Within LAK on r²SCAN geometries, a Zn atom (bonded to 4 O at 1.89 to 2.05 Å) in amorphous In-Zn-O with In:Zn = 1:3 (quenched, defect-free, sample ID 4) (remark: such values missed their lab check; a learned potential made the glass) is found to have a quadrupole coupling C_Q of ⁶⁷Zn of 24.1 MHz.